HISS predicts that substitutional In on the Hf site adjacent to H at an interstitial site in monoclinic HfO₂ (P2₁/c) (net magnetization 1 μB (q = -1), 0 μB (q = -2), metastable geometry for q = -2) (remark: one charge is never the lowest (negative U); the pair isn't bound at some charges) has a mass-weighted displacement ΔQ between the charge states (-1/-2) of 2.43 amu^½ Å and a largest displacement of an atom between the charge states (-1/-2) of 0.13 Å. hybrid DFT (HSE06) gives vanadium on Mo's site beside O on Se's site in free-standing monolayer 2H-MoSe2 (remark: such sites, shapes and spins missed their lab check) a net spin moment (charge +1) of 2 μB, a distance from the V atom to its nearest neighbour, O (charge +1) of 1.95 Å, a Bader charge of the V atom (charge +1) of 1.44 e, a distance from the O atom to its nearest neighbour, V (charge +1) of 1.95 Å, a Bader charge of the O atom (charge +1) of -1.13 e and a net spin moment (charge 0) of 1 μB. ωB97M-V/C-PCM//B3LYP-D4 predicts that the cleavage of the In–P bond by aqueous OH⁻ in the In(OH)₂(H₂O)-PH₂ cluster model of InP (no explicit water beyond the model, etchant concentration 1 mol·L⁻¹, hydrolysis mechanism) (remark: this method missed its lab check; the change with temperature is unreliable; the metal has fewer neighbors than in many solids, so may react far more easily than its film; the metal may hold too few waters; with so few waters the barrier may be far off; ωB97M-V's barriers on metals are below measured ones) has a log10 of the Eyring rate per bond in s⁻¹ (80 °C, 1 mol/L of etchant) of -3.5. rev-vdW-DF2 predicts that H₂(ads) on (Co,Si)-terminated CoSi(100) (Si precoverage = 13.7 atoms/nm²) (A = 1.17 nm²) has a H-H bond length within the adsorbate of 0.75 Å. RPBE//rev-vdW-DF2 gives the reaction Ir(CH2CHCHCH2)(Cp)* → Ir(CH2CHCHCH2)* + (Cp)* on Ir(111) precovered with 5.6 NH per nm² (A = 1.61 nm²) (remark: the layer has a lower arrangement that the search missed; counts from the reactant's rearranged layer; the top may be too high, as its layer is in a higher form than the reactant's; the search may have missed a lower arrangement of the layer; DFT didn't follow the whole path; it binds differently on the clean surface; the clean surface's value is doubtful) an energy of the transition state less that on the clean surface, both relative to the gas of 1.70 eV. DFT (r2SCAN) predicts that O-deficient orthorhombic Pca2_1 ZrO₂ with uncompensated vacancies on 1.56% of the O sites ((111)-oriented film under +2% in-plane biaxial strain, Zr₃₂O₆₃ cell, homogeneous polarization reversal in which the polar layers become spacers and the spacers become polar) (remark: not checked against measurements) has a switching barrier of 28.1 meV per formula unit, an energy of the reversed state relative to the start, with the dopants left in place of 8.5 meV per formula unit and a spontaneous polarization (half the charge switched along c) of 45.5 μC/cm². r2SCAN+rVV10 with HSE06 band edges predicts that substitutional K on the Al site in Al₄Sb₃As (P4̄3m) (ordered alloy, under the most favorable growth conditions for the defect, Δμ_K = -1.21 eV and Δμ_Al = -0.43 eV relative to the elemental phases) (remark: not converged with the cell's size; not checked against measurements) has a formation energy with Fermi level at valence band top (charge +2) of 3.17 eV, a formation energy with Fermi level at valence band top (charge +1) of 3.08 eV, a formation energy with Fermi level at valence band top (charge 0) of 3.34 eV, a formation energy with Fermi level at valence band top (charge -1) of 3.85 eV, a formation energy with Fermi level at valence band top (charge -2) of 4.78 eV and a formation energy with Fermi level in mid gap of 3.14 eV. DFT (r2SCAN) predicts that Ga at an W site in a-Ni₅₅W₄₅ (site-averaged) (remark: a learned potential made the glass) has a Bader charge of Ga of 0.07 e, a Bader volume of Ga of 12.7 Å³, a magnetic moment of Ga of 0 μB and a distance from Ga to its nearest atom of 2.39 Å.